triclinic Ti13Ni2 (space group P-1)
functional: EAM (force field)
average volume per atom: 16.9 Å³ per atom

monoclinic GeSi7 (space group C2/m)
functional: r2SCAN-L
average volume per atom: 21.6 Å³ per atom

CaBi2O6 (space group P-31m)
functional: SCAN
average volume per atom: 14.8 Å³ per atom

rhombohedral Sr2ScBiO6 (space group R-3)
functional: r2SCAN meta-GGA
average volume per atom: 13.8 Å³ per atom